At the r2SCAN+D3(BJ)-ATM level, F_O (site 2 of 3) in LiTaO3 (#2) (1 in 18) shows a net spin moment of the cell of 1 μB and a largest spin moment on one atom of 0.210 μB. At the rev-vdW-DF2 level, Cl_In (q = 0) in MgInCl3 (#221) (40-atom cell) (remark: doubtful: the moment doesn't fit the electron count, so bands are partly filled on this k-mesh) shows a net spin moment of the cell of 1.287 μB and a largest spin moment on one atom of 0.541 μB.